{"formula": "HfSiO4", "sg": "I41/amd", "xc": "Boltzmann equation in r2SCAN", "share of the lattice thermal conductivity that is tunnelling between modes at 600 K by the Boltzmann equation in r2SCAN [%]": 5.00, "ratio of the best direction's lattice thermal conductivity to the worst's at 600 K by the Boltzmann equation in r2SCAN": 1.14, "lattice thermal conductivity in its worst direction at 600 K by the Boltzmann equation in r2SCAN [W/(m K)]": 9.06, "mean width of the phonons, as a share of their frequency, at 600 K by the Boltzmann equation in r2SCAN [%]": 2.10, "mean lattice thermal conductivity in r2SCAN at 600 K [W/(m K)]": 9.5}
{"formula": "monoclinic PdRhSr4", "sg": "No. 15", "xc": "r²SCAN", "formation energy [eV/atom]": -0.33}
{"formula": "tetragonal Y4SiSe3", "sg": "No. 139", "xc": "r²SCAN", "formation energy [eV/atom]": -1.83}
{"formula": "NaSb", "sg": "P21/c", "xc": "perturbation theory (r2SCAN)", "electronic permittivity, as AMSET was given it": 10.6}
{"formula": "trigonal LiGeSbSe3", "sg": "No. 156", "xc": "r2SCAN+rVV10", "volume [Å³/atom]": 22.8}
{"formula": "cubic Cd6GeO8", "sg": "No. 225", "xc": "r²SCAN", "lattice thermal conductivity along a at 300 K by the Boltzmann equation in r2SCAN [W/(m K)]": 4.98, "lattice thermal conductivity along b at 300 K by the Boltzmann equation in r2SCAN [W/(m K)]": 4.98, "lattice thermal conductivity along c at 300 K by the Boltzmann equation in r2SCAN [W/(m K)]": 4.98, "free path beyond which half of the heat is carried at 300 K by the Boltzmann equation in r2SCAN [nm]": 57.2, "mean lattice thermal conductivity with one isotope of each element at 300 K by the Boltzmann equation in r2SCAN [W/(m K)]": 5.05, "share of the heat-carrying phonons' scattering that is by four-phonon collisions at 300 K by the Boltzmann equation in r2SCAN [%]": 8.6}
{"formula": "stannite-type SnCdCu2S4", "xc": "r2SCAN+rVV10", "formation energy [eV/atom]": -0.53}
{"formula": "FeCoSi", "sg": "Pnma", "xc": "r2SCAN, for the best-conducting or the mean polarisation", "remark": "above a zero of ε1 at 2.13 eV that is too damped to count", "energy of the lowest plasmon for the best-conducting or the mean polarisation [eV]": 21.29}